First-principles data

## the reaction MoCp(CO)2(NO)* → MoCp(CO)(NO)* + CO* on Mo(110) precovered with 11.4 O per nm², 1.75 nm² cell
rev-vdW-DF2 results
remark: the layer has a lower arrangement that the search missed; the barrier may be too high, as the path starts above the reactants' lowest state; the layer rearranges into a higher form than its reference, and a lower one may exist
molybdenum-carbon distance in the activated complex (bond being broken): 2.67 angstrom
magnitude of the imaginary vibrational wavenumber at the saddle point, slab kept rigid: 248 cm⁻¹
total net Bader charge of the adsorbed species in the TS geometry: -1.59 e
E_ZPE(TS) − E_ZPE(IS): -0.01 eV